Relaxed structures from a DFT study of Si on P's site at the perfect screw dislocation in InP (F-43m)

They can include metastable forms and reference structures, such as a clean host or a free molecule. Learned potentials proposed many of the starting structures, and made any amorphous part.

The defect in the dipole's cell (In288P287Si, net moment 1 μB), relaxed in r2SCAN:
576
Lattice="22.1075 -20.4519 2.0873 21.4886 20.4519 -2.0897 0 0 16.707" pbc="T T T"
In 31.321 10.642 -1.021
P 14.399 9.724 -0.8
P 28.898 9.841 -0.797
In 14.394 7.167 -0.706
P 26.497 6.425 -0.603
P 21.65 9.806 -0.568
In 16.805 10.594 -0.638
In 24.059 10.677 -0.611
P 16.802 13.152 -0.606
In 26.461 14.108 -0.637
P 19.253 6.377 -0.543
In 21.66 7.249 -0.521
P 24.05 13.235 -0.539
In 19.207 14.025 -0.51
In 19.284 3.825 -0.383
P 19.186 16.578 -0.346
In 21.585 17.463 -0.324
In 42.379 0.421 0.026
P 21.5 20.008 -0.024
In 6.024 0.498 0.106
In 31.257 0.553 0.248
P 26.75 -3.802 0.408
In 14.697 -3.074 0.411
P 5.92 3.037 0.416
In 29.162 -2.925 0.503
In 37.416 3.752 0.453
P 35.017 2.831 0.642
P 12.346 -4.047 0.738
In 8.328 3.848 0.678
In 12.284 -6.565 0.82
P 8.331 6.415 0.782
P 31.631 -7.217 0.856
In 32.555 7.232 0.924
P 10.751 9.776 1.017
P 32.551 9.794 1.033
In 10.748 7.211 1.13
P 9.837 -7.25 1.185
In 34.03 -6.378 1.239
P 33.996 -3.789 1.344
In 30.13 3.964 1.329
P 30.117 6.497 1.255
In 13.175 10.583 1.25
In 27.694 10.699 1.323
P 13.234 2.89 1.378
P 15.618 6.339 1.419
P 27.696 13.263 1.414
P 11.152 -0.613 1.52
In 18.027 7.205 1.529
In 25.285 7.28 1.489
P 18.019 9.763 1.467
P 25.281 9.839 1.464
In 20.428 10.633 1.522
In 15.583 14 1.471
P 4.943 -3.785 1.645
In 36.434 -3.033 1.64
In 7.341 -2.877 1.564
P 27.747 3.017 1.633
In 15.631 3.78 1.582
P 22.877 6.406 1.573
P 20.416 13.19 1.578
In 22.823 14.063 1.569
P 20.497 2.968 1.736
In 22.897 3.85 1.728
P 22.79 16.616 1.748
P 36.267 -0.487 1.985
In 13.461 0.382 2.002
In 27.704 0.454 1.978
P 18.201 -0.465 2.109
P 25.332 -0.418 2.062
In 20.593 0.423 2.056
In 38.701 0.387 2.093
In 2.388 0.457 2.083
P 7.239 -0.356 2.172
P 20.813 -17.484 2.407
In 23.213 -16.597 2.413
P 23.098 -3.837 2.388
In 18.279 -3.014 2.383
In 25.499 -2.953 2.443
P 15.882 -3.892 2.525
P 38.655 2.925 2.507
In 4.721 3.877 2.522
P 23.185 -14.043 2.565
In 18.332 -13.259 2.607
In 25.592 -13.174 2.644
In 20.735 -9.824 2.614
P 20.725 -7.266 2.558
In 23.131 -6.39 2.565
P 15.921 -14.135 2.714
P 18.327 -10.699 2.669
P 25.59 -10.614 2.671
P 28.003 -7.179 2.72
In 15.892 -6.447 2.666
P 30.46 -3.755 2.703
In 11.037 -3.019 2.697
In 27.998 -9.739 2.812
P 9.556 3.124 2.838
In 33.79 3.775 2.835
In 13.486 -9.855 2.888
P 13.488 -7.301 2.923
In 30.425 -6.33 2.903
P 33.785 6.344 2.956
In 9.486 0.588 3.088
In 31.272 0.6 3.168
In 31.33 10.671 3.158
P 35.288 -7.314 3.302
In 8.627 -6.332 3.318
P 11.987 6.345 3.269
P 31.353 3.135 3.399
In 11.991 3.774 3.391
In 28.904 7.298 3.385
P 14.384 9.759 3.386
P 28.907 9.855 3.393
P 8.663 -3.758 3.516
In 32.835 -3.023 3.524
In 14.396 7.196 3.476
In 16.799 10.606 3.541
In 26.46 14.096 3.533
P 19.245 6.358 3.635
P 26.497 6.439 3.574
P 21.647 9.795 3.608
In 24.057 10.666 3.566
P 16.789 13.165 3.575
P 24.051 13.224 3.636
P 37.681 -3.897 3.701
P 16.856 2.92 3.719
In 26.519 3.883 3.702
In 21.653 7.237 3.654
In 19.197 14.034 3.671
In 3.702 -2.951 3.78
In 40.08 -3.018 3.84
P 24.118 3.006 3.83
In 19.265 3.801 3.798
P 19.164 16.589 3.84
In 21.567 17.471 3.861
P 40.004 -0.468 4.115
P 29.026 -0.356 4.061
In 16.897 0.383 4.135
In 24.177 0.46 4.137
P 14.458 -0.486 4.248
P 3.537 -0.416 4.163
P 21.803 -0.442 4.157
In 35.264 0.384 4.222
In 42.395 0.42 4.164
In 5.909 0.455 4.247
P 21.466 20.018 4.165
P 24.429 -17.45 4.482
In 19.575 -16.649 4.517
P 19.493 -3.873 4.48
In 21.89 -2.988 4.456
In 19.517 -6.427 4.643
P 26.737 -3.785 4.579
In 14.633 -3.032 4.587
P 5.946 3.017 4.594
In 37.433 3.779 4.648
P 19.554 -14.091 4.679
P 26.804 -14.02 4.738
In 21.962 -13.212 4.659
P 21.955 -10.653 4.704
In 24.365 -9.779 4.745
P 17.114 -7.302 4.738
P 24.357 -7.22 4.673
In 29.136 -2.879 4.655
P 32.955 -0.616 4.7
In 14.713 -13.281 4.838
In 17.119 -9.857 4.771
In 26.767 -6.344 4.773
P 35.035 2.891 4.847
In 29.212 -13.17 4.924
P 14.714 -10.726 4.93
P 29.209 -10.615 4.917
P 12.193 -3.776 4.888
In 8.328 3.963 4.899
P 31.635 -7.251 5.034
In 12.23 -6.369 4.989
P 8.318 6.495 4.972
In 32.546 7.215 5.091
In 31.63 -9.81 5.15
P 10.753 9.787 5.195
P 32.547 9.781 5.201
In 10.756 7.225 5.305
P 9.832 -7.213 5.367
In 34.083 -6.567 5.4
P 30.126 6.429 5.442
P 34.143 -4.049 5.484
In 30.119 3.866 5.544
In 13.173 10.594 5.467
In 27.682 10.701 5.502
P 13.216 2.827 5.59
P 15.611 6.315 5.591
P 18.019 9.756 5.637
P 25.275 9.831 5.644
P 27.677 13.256 5.597
In 7.365 -2.923 5.715
In 18.021 7.195 5.704
In 25.28 7.273 5.67
In 20.429 10.631 5.695
P 20.423 13.19 5.747
In 15.578 13.995 5.668
In 22.831 14.068 5.741
P 4.953 -3.802 5.814
In 36.495 -3.077 5.815
P 27.715 3.04 5.809
In 15.616 3.749 5.769
P 22.873 6.406 5.75
P 20.5 2.967 5.91
In 22.902 3.852 5.902
P 22.806 16.624 5.913
In 9.462 0.551 6.04
In 27.799 0.5 6.112
P 18.196 -0.479 6.207
P 36.571 -0.535 6.177
P 25.404 -0.398 6.237
In 20.578 0.419 6.198
P 7.123 -0.416 6.299
In 38.903 0.4 6.271
In 2.372 0.454 6.296
In 13.356 0.345 6.435
In 18.266 -3.023 6.542
P 20.807 -17.488 6.576
In 23.207 -16.606 6.583
P 23.106 -3.829 6.573
In 25.505 -2.937 6.623
P 23.184 -14.05 6.738
P 20.73 -7.26 6.741
In 23.137 -6.385 6.745
P 15.87 -3.908 6.657
P 38.688 2.927 6.68
In 4.716 3.875 6.672
In 18.337 -13.248 6.787
In 25.59 -13.177 6.821
P 25.582 -10.621 6.845
In 20.739 -9.818 6.794
In 15.888 -6.463 6.824
P 30.407 -3.801 6.838
P 15.929 -14.114 6.905
P 18.331 -10.689 6.853
P 27.985 -7.208 6.888
In 13.48 -9.864 7.022
In 27.995 -9.766 6.984
P 13.476 -7.306 7.018
P 32.967 -0.627 6.957
P 9.544 2.986 6.967
In 33.748 3.779 7.031
In 30.4 -6.36 7.064
In 11.041 -3.128 7.13
P 33.768 6.347 7.135
In 31.321 10.644 7.333
In 32.835 -3.143 7.449
P 11.972 6.339 7.442
In 8.605 -6.351 7.51
In 11.942 3.774 7.543
In 28.897 7.295 7.539
P 35.274 -7.303 7.557
P 11.152 -0.612 7.612
P 31.343 2.999 7.599
In 14.394 7.165 7.65
P 14.4 9.721 7.558
P 28.897 9.847 7.563
P 8.613 -3.793 7.731
In 16.807 10.593 7.718
In 24.06 10.677 7.743
In 26.462 14.108 7.718
P 19.254 6.376 7.812
P 26.495 6.43 7.754
In 21.661 7.248 7.834
P 21.65 9.805 7.786
P 16.804 13.149 7.751
P 24.051 13.235 7.816
In 19.208 14.024 7.845
P 37.659 -3.904 7.931
In 3.72 -2.938 7.947
P 16.888 2.934 7.901
In 26.515 3.874 7.909
In 40.058 -3.023 8.039
P 24.112 3.003 8.011
In 19.284 3.824 7.972
P 19.186 16.577 8.009
In 21.584 17.462 8.03
In 35.169 0.344 8.149
P 3.624 -0.399 8.339
P 21.773 -0.434 8.328
P 28.901 -0.428 8.263
In 17.102 0.406 8.308
In 24.167 0.455 8.288
P 21.5 20.008 8.33
P 14.771 -0.533 8.4
P 39.997 -0.479 8.374
In 42.378 0.417 8.38
In 31.238 0.549 8.447
In 6.024 0.498 8.46
In 21.875 -2.982 8.629
P 24.42 -17.449 8.659
In 19.594 -16.633 8.696
P 19.474 -3.864 8.653
In 21.969 -13.21 8.834
In 19.505 -6.421 8.819
P 26.73 -3.808 8.753
In 14.698 -3.074 8.765
In 29.139 -2.941 8.843
P 5.92 3.036 8.769
In 37.414 3.75 8.806
P 19.563 -14.082 8.855
P 26.806 -14.02 8.915
P 21.957 -10.654 8.881
In 24.365 -9.785 8.923
P 17.097 -7.29 8.917
P 24.353 -7.229 8.851
In 26.762 -6.363 8.947
In 14.697 -13.26 9.018
In 17.105 -9.851 8.95
P 35.012 2.829 8.988
In 8.329 3.848 9.031
In 29.208 -13.15 9.134
P 14.688 -10.695 9.107
P 29.213 -10.596 9.106
P 12.347 -4.046 9.091
P 8.331 6.415 9.136
P 31.628 -7.226 9.206
In 12.284 -6.564 9.173
In 31.641 -9.793 9.33
In 32.558 7.231 9.275
P 10.751 9.777 9.37
P 32.552 9.793 9.385
P 9.837 -7.249 9.539
In 10.749 7.212 9.484
In 34.022 -6.372 9.585
P 30.123 6.488 9.611
In 13.173 10.59 9.603
P 33.972 -3.781 9.696
P 13.233 2.89 9.732
In 30.139 3.953 9.686
In 27.694 10.7 9.683
P 15.619 6.338 9.774
In 25.285 7.281 9.847
P 18.021 9.762 9.822
P 25.281 9.839 9.82
P 27.697 13.263 9.77
In 15.581 14.008 9.822
In 7.341 -2.876 9.918
P 11.152 -0.613 9.874
In 15.63 3.78 9.936
P 22.878 6.406 9.928
In 18.028 7.204 9.884
In 20.429 10.633 9.876
P 20.418 13.19 9.932
In 22.824 14.064 9.923
P 4.944 -3.785 9.999
In 36.413 -3.02 9.999
P 27.752 3.018 9.988
P 20.499 2.967 10.092
In 22.899 3.85 10.086
P 22.791 16.617 10.101
P 36.259 -0.474 10.339
In 27.717 0.457 10.33
P 25.343 -0.418 10.419
In 13.46 0.382 10.356
In 20.594 0.423 10.415
In 38.694 0.387 10.444
In 2.388 0.456 10.437
P 18.202 -0.466 10.465
P 7.239 -0.355 10.526
P 23.096 -3.837 10.742
In 18.281 -3.015 10.738
P 20.81 -17.487 10.759
In 23.21 -16.601 10.766
In 25.498 -2.956 10.798
P 23.181 -14.047 10.918
P 20.724 -7.267 10.911
In 23.13 -6.391 10.919
P 15.883 -3.893 10.879
P 38.654 2.928 10.86
In 4.721 3.877 10.875
In 18.329 -13.261 10.961
In 25.588 -13.181 10.997
P 18.325 -10.7 11.022
P 25.582 -10.622 11.024
In 20.734 -9.825 10.967
In 15.893 -6.448 11.019
P 30.401 -3.801 11.031
P 15.919 -14.137 11.066
P 27.985 -7.197 11.071
In 11.037 -3.019 11.051
In 13.487 -9.856 11.241
In 27.99 -9.753 11.166
P 9.556 3.125 11.192
In 33.792 3.776 11.189
P 13.488 -7.302 11.276
In 30.405 -6.364 11.251
P 33.785 6.344 11.308
In 31.297 0.545 11.365
In 9.487 0.589 11.442
In 31.331 10.668 11.512
P 11.986 6.347 11.624
P 35.284 -7.304 11.65
In 8.627 -6.332 11.672
P 31.368 3.078 11.743
In 11.991 3.776 11.745
In 28.911 7.287 11.744
P 14.383 9.764 11.737
P 28.91 9.847 11.748
In 32.739 -3.005 11.837
In 14.395 7.2 11.829
P 8.664 -3.757 11.87
P 26.5 6.436 11.929
In 16.799 10.61 11.893
In 24.056 10.668 11.921
P 16.788 13.169 11.925
In 26.459 14.098 11.888
P 19.245 6.358 11.989
In 21.652 7.238 12.008
P 21.647 9.795 11.962
P 24.051 13.225 11.99
In 19.197 14.036 12.023
P 37.675 -3.889 12.053
In 3.703 -2.95 12.133
P 16.855 2.92 12.072
In 26.525 3.88 12.061
In 40.075 -3.013 12.191
P 24.124 3.004 12.185
In 19.264 3.801 12.152
P 19.165 16.592 12.189
In 21.568 17.473 12.213
P 29.062 -0.366 12.406
P 39.999 -0.464 12.468
P 3.537 -0.416 12.517
P 21.813 -0.441 12.513
In 16.896 0.383 12.489
In 42.391 0.421 12.517
In 24.191 0.458 12.498
P 21.465 20.02 12.518
P 14.457 -0.487 12.602
In 35.213 0.427 12.571
In 5.909 0.456 12.601
P 24.429 -17.45 12.835
P 19.497 -3.872 12.834
In 21.894 -2.987 12.813
In 19.574 -16.648 12.869
P 26.731 -3.79 12.935
In 14.633 -3.033 12.941
P 5.946 3.019 12.948
P 19.554 -14.09 13.033
In 21.961 -13.212 13.012
P 24.354 -7.221 13.028
In 19.518 -6.426 12.997
In 29.131 -2.892 13.003
In 37.449 3.8 13.003
P 26.805 -14.02 13.091
P 21.954 -10.653 13.058
In 17.119 -9.856 13.125
In 24.364 -9.781 13.099
P 17.115 -7.3 13.092
In 26.764 -6.349 13.128
Si 32.941 -0.649 13.129
In 14.714 -13.28 13.192
P 12.193 -3.777 13.241
P 35.054 2.934 13.207
In 29.213 -13.17 13.278
P 14.714 -10.726 13.283
P 29.211 -10.614 13.27
In 12.23 -6.371 13.343
In 8.329 3.964 13.254
P 8.319 6.497 13.327
P 31.637 -7.246 13.386
In 32.547 7.211 13.446
In 31.632 -9.805 13.504
P 10.753 9.793 13.55
P 32.547 9.777 13.555
P 9.832 -7.216 13.721
In 34.083 -6.537 13.743
In 10.757 7.23 13.659
P 34.133 -4.01 13.817
P 30.135 6.398 13.792
In 13.172 10.604 13.815
P 13.215 2.828 13.943
In 30.141 3.825 13.902
P 15.61 6.316 13.943
In 27.682 10.7 13.854
P 27.677 13.255 13.95
In 25.28 7.271 14.023
P 18.018 9.758 13.989
P 25.275 9.83 13.997
In 20.427 10.633 14.048
In 15.578 14.002 14.016
In 7.365 -2.923 14.069
In 15.615 3.75 14.121
P 22.872 6.406 14.103
In 18.02 7.197 14.057
P 20.422 13.191 14.1
In 22.83 14.069 14.094
P 4.953 -3.8 14.168
In 36.49 -3.051 14.162
P 27.725 3.032 14.163
P 20.5 2.967 14.262
In 22.902 3.852 14.254
P 22.805 16.625 14.265
In 9.462 0.551 14.394
P 36.56 -0.509 14.522
In 27.839 0.494 14.471
P 18.197 -0.478 14.559
P 25.433 -0.397 14.592
In 20.58 0.419 14.55
In 38.896 0.406 14.625
In 2.371 0.456 14.649
P 7.123 -0.416 14.653
In 13.355 0.345 14.788
P 20.807 -17.486 14.929
In 23.207 -16.605 14.936
P 23.113 -3.825 14.93
In 18.266 -3.023 14.895
P 15.871 -3.909 15.01
In 25.515 -2.935 14.986
P 38.694 2.934 15.035
In 4.716 3.877 15.026
P 23.185 -14.049 15.091
In 18.345 -13.237 15.141
In 20.743 -9.812 15.149
P 20.733 -7.255 15.096
In 23.14 -6.381 15.102
In 25.591 -13.176 15.174
P 18.335 -10.68 15.207
P 25.583 -10.62 15.199
P 27.987 -7.207 15.243
In 15.888 -6.463 15.178
P 30.406 -3.8 15.194
P 15.939 -14.097 15.26
In 27.996 -9.765 15.337
P 9.545 2.987 15.321
In 13.48 -9.865 15.376
P 13.476 -7.307 15.372
In 30.402 -6.358 15.417
P 32.953 -0.62 15.42
In 33.75 3.784 15.394
In 11.041 -3.128 15.483
P 33.77 6.352 15.494
In 32.832 -3.143 15.816
P 11.972 6.341 15.795
P 35.272 -7.289 15.903
In 8.605 -6.353 15.863
In 11.942 3.775 15.896
In 28.9 7.288 15.881
P 11.151 -0.613 15.965
P 31.353 2.978 15.976
P 8.613 -3.794 16.084
P 37.666 -3.896 16.269
In 3.719 -2.937 16.3
P 16.888 2.935 16.253
In 26.517 3.868 16.261
In 40.065 -3.018 16.389
P 24.111 3.002 16.36
In 35.164 0.345 16.514
P 28.925 -0.417 16.638
In 24.172 0.454 16.634
P 39.996 -0.475 16.726
P 3.624 -0.398 16.692
P 21.775 -0.434 16.677
In 17.101 0.407 16.66
P 14.77 -0.533 16.752
P 24.42 -17.447 17.013
P 19.475 -3.863 17.007
In 21.876 -2.98 16.983
In 19.599 -16.629 17.051
P 19.568 -14.077 17.209
In 21.973 -13.206 17.188
P 21.962 -10.65 17.235
P 24.361 -7.224 17.206
In 19.506 -6.419 17.174
P 26.807 -14.017 17.269
In 17.106 -9.848 17.305
In 24.37 -9.781 17.277
P 17.098 -7.288 17.271
In 26.77 -6.356 17.304
In 14.699 -13.256 17.374
In 29.209 -13.146 17.488
P 14.689 -10.691 17.462
P 29.214 -10.592 17.46
In 31.641 -9.785 17.687
